Compound, Space group, Case, Functional, Remark, Result
amorphous phase of In-Ga-Zn-O with 1:4:1 cation stoichiometry, -, "O atom (neighbours Ga at 1.85 Å (which has 4 O), Ga at 1.86 Å (4 O), Ga at 1.97 Å (5 O)), pristine, quenched model 2", r²SCAN ΔSCF, not checked against measurements; a learned potential made the glass, O 1s BE shift vs. mean O BE of the defect-free film 0.19 eV
substitutional Sn on the B site (Sn_B) in freestanding monolayer h-BN, -, -, dielectric-dependent range-separated hybrid r²SCAN, such values missed their lab check, trap level Et − Ev (+/0) 0.72 eV; (+1/0) charge transition level relative to the vacuum level -7.12 eV; trap level Et − Ev (0/-) 3.79 eV; (0/-1) charge transition level relative to the vacuum level -4.05 eV
amorphous InGaZnO4 of low density (4.75 g/cm³), -, "O atom (bonded to 3 In; 3.19 Å from the defect) at interstitial H (charge -1; as H on metal; nearest metals Zn at 1.7 Å, In at 2.2 Å, In at 2.2 Å, Ga at 2.9 Å and In at 3.3 Å)", HSE06 on r²SCAN geometries, such values missed their lab check; a learned potential made the glass; usually not the lowest form at this charge; includes a lasting rearrangement of the glass, nuclear quadrupole coupling constant C_Q of ¹⁷O 4.47 MHz
bare (110) face of molybdenum, -, "reaction Hf(NMe2)4 → Hf(NMe2)3* + NMe2* (Hf(NMe2)4 = tetrakis(dimethylamido)hafnium) at a full inhibitor layer of butanethiol (bound by BuSH → C4H9S* + ½ H2; 5.9 per nm²), lateral cell area 1.54 nm², under 10 Pa of gas", transition-state theory on rev-vdW-DF2//r²SCAN+rVV10, "not checked against measurements; a surface atom is drawn up, over an unknown barrier; from a constrained structure, not a true saddle; with estimated vibrations", log10 of the rate constant from the adsorbed state in s⁻¹ at 250 °C -63.0
reaction AlH2(Cp)* → AlH2* + (Cp)* on Al-terminated RuAl(100), -, -, rev-vdW-DF2, this method missed its lab check, activation barrier relative to the adsorbed reactant 0.70 eV; transition-state energy referenced to the vapour-phase reactant -1.79 eV
elementary step CH2CCH2* → CH2C* + CH2* on Ni-terminated δ-phase Ni2Si(100) (b < a < c setting), -, -, harmonic transition-state theory on rev-vdW-DF2, this method missed its lab check on barriers, "log₁₀ of the forward rate constant kf (s⁻¹) at 200 °C 2.2; log₁₀ of the forward rate constant kf (s⁻¹) at 300 °C 4.0; log₁₀ of the forward rate constant kf (s⁻¹) at 400 °C 5.2; 300 °C reverse rate constant per site at unit coverages, log10(k/s⁻¹) 7.1; log10 of the reactive sticking coefficient at 300 °C 0.0"
amorphous Si3N4 surface with 4.3 NH2 nm⁻² and 4.3 NH nm⁻², -, "reaction [C8H17O3P]H* + MoCl5 → [C8H17O3P]MoCl4* + HCl at a full inhibitor layer of octylphosphonic acid (bound by OctPO3H2 + NH2* → PC8H18O3* + NH3; 4.3 per nm²), less one molecule per cell,, 1.16 nm² of surface per supercell", HSE06-D3(BJ)//r²SCAN+rVV10, not checked against measurements; a chelated product may be lower; its edge-sharing tetrahedra may be unusually reactive; one patch of a glass that a learned potential made; the reference layer relaxed to a lower form; the separated products may be too high; the slab has a lower form, "reaction energy including product desorption, relative to the separated reactants 0.50 eV"
product complex of the vapor-phase ligand redistribution SiH2I2 + Al(CH3)3 → SiHI2CH3 + AlH(CH3)2, -, calculated as a singlet, ωB97X-D3(BJ), -, distance between the Si and H atoms whose bond is broken in the reaction 2.90 Å; silicon-hydrogen bond order from Mayer analysis for the bond that the reaction breaks 0.05; distance between the Al and C atoms whose bond is broken in the reaction 3.89 Å; aluminum-carbon bond order from Mayer analysis for the bond that the reaction breaks 0.00; silicon–carbon distance for the bond that the reaction forms 1.85 Å; Si–C Mayer BO (bond made in the reaction) 1.17
pair of neutral Li and Ti atoms in vacuum, -, "energies in the center-of-mass system, collision at zero impact parameter, lowest state found", scalar-relativistic PBE0, not checked against measurements, distance of closest approach at 1 eV 1.773 Å; distance of closest approach at 3 eV 1.476 Å; distance of closest approach at 10 eV 1.147 Å; distance of closest approach at 30 eV 0.897 Å; distance of closest approach at 100 eV 0.628 Å; distance of closest approach at 300 eV 0.418 Å
Rh, Fm-3m, Rh vacancy pair, RPBE, not checked against measurements, binding energy for 2 × Rh vacancy (energy cost of separating the pair) 0.04 eV
Cl substituting for Ni at the Σ5 (210)[001] symmetric tilt grain boundary in CsCl-type NiAl, -, "most stable site, one solute atom per 0.73 nm²", DFT-r2SCAN, -, closest Cl-Al separation at the solute atom 2.18 Å; Bader charge of the Cl solute -1.16 e; Voronoi atomic volume of segregated Cl 15.5 Å^3
"Sc-substituted ZnO (P63mc, Zn-site dopant fraction 6.25%, dopant concentration 2.6×10²¹ cm⁻³)", -, "periodic charge-neutral doping, pristine r2SCAN lattice constants, SOC not included", HSE06 on r²SCAN geometries, not checked against measurements, "Fermi level position above the CBM (pristine host, same electron density, compensating jellium) 1.854 eV"